formula & symmetry & case & method & remark & result \\
\hline
MnAl2Pd9 & P-3m1 & - & MACE-MPA-0 (machine-learned potential) & - & formation energy per atom -0.5 eV/atom \\
orthorhombic ordered SnSe$_{0.5}$Te$_{0.5}$ & Pmm2 & - & optPBE-vdW & - & atomic volume 32 A^3/atom \\
orthorhombic In$_3$BP$_3$Sb & Amm2 & - & AM05 & - & atomic volume 23 A^3/atom \\
orthorhombic ordered Mg$_{0.5}$Hg$_{0.5}$Te$_{0.75}$Se$_{0.25}$ & Fmm2 & - & DFT-PBEsol & doubtful & ε$_∞$ (isotropic average) 9.266; static refractive index n(0) averaged over directions 3.044 \\
tetragonal NaBSiS$_4$ & I$\bar{4}$ & - & HLE16 & - & computed bandgap energy 4.2 eV \\
InGaNAs & R3m & -3% biaxial strain in the (0001) plane, other dimensions held & MACE-MPA-0 (machine-learned potential) & - & lowest zone-center optical phonon frequency (negative if imaginary) 31.96 1/cm \\
rhombohedral Zr$_2$InC & R3m & - & AM05 & - & formation energy per atom -0.8 eV/atom \\
rhombohedral ordered AlAs$_{0.2}$Sb$_{0.8}$ & R3m & - & DFT-PBEsol & without LO-TO splitting & maximum zone-center phonon frequency (no LO-TO splitting) 353 1/cm \\
trigonal GeRu$_2$O$_6$ & P$\bar{3}$1m & - & GAM & - & formation energy per atom -0.8 eV/atom \\
K3TeO3F3 & R3 & - & DFT-r2SCAN & doubtful: two programs disagree under PBEsol & lattice constant c 15.06 Å \\
tetragonal Ba$_2$SrInC & P4/mmm & - & DFT (LDA) & - & electronic density of states near the Fermi level (within about 0.2 eV) 1.679 states/eV per atom \\
triclinic ordered YAl$_{0.75}$Ga$_{0.25}$O$_3$ & P$\bar{1}$ & - & HISS & - & computed bandgap energy 8.5 eV \\
tetragonal BeCdSi$_2$P$_4$ & I$\bar{4}$ & - & M08-SO & - & computed smallest direct gap 3.996 eV \\
monoclinic NaTlFe$_2$S$_4$ & C2 & - & DFT-PBEsol & - & bulk modulus 29 GPa \\
rhombohedral TiAs$_2$S$_6$ & R3 & +0.75% biaxial strain in the (0001) plane & HSE06+D3 & - & atomic volume 25 A^3/atom \\
tetragonal CuTl$_3$Sb$_2$Te$_2$ & P$\bar{4}$m2 & on the lattice of CuIn3Sb2Te2 & PET-OMAD-S (machine-learned potential) & without LO-TO splitting & maximum zone-center phonon frequency (no LO-TO splitting) 190 1/cm \\
monoclinic NaGaSTe & Cc & - & DFT-HSE06 & - & computed smallest direct gap 2.943 eV \\
monoclinic Na$_2$AcLuTe$_4$ & P2/m & - & DFT-HSE06 & - & atomic volume 34 A^3/atom \\
NaKPdC2 & P3m1 & - & EV93 & doubtful & direction-averaged hole mass m$_h$ (harmonic mean) 0.842 m_e \\
trigonal GaAlNAs & P3m1 & at 6 GPa & DFT-HSE06 & - & computed bandgap energy 0.0 eV \\
orthorhombic Mg$_2$RuIn & Imm2 & - & SCAN & doubtful: it includes the strain energy of another functional's geometry & formation energy per atom -0.2 eV/atom \\
Zr2AuZn & P4/mmm & - & DFT (LDA) & - & formation energy per atom -0.4 eV/atom \\
tetragonal CaZn$_4$S$_5$ & I$\bar{4}$m2 & - & DFT-PBEsol & - & computed smallest direct gap 2.006 eV \\
rhombohedral ZnReO$_3$ & R$\bar{3}$ & - & DFT-HSE06 & - & formation energy per atom -1.3 eV/atom \\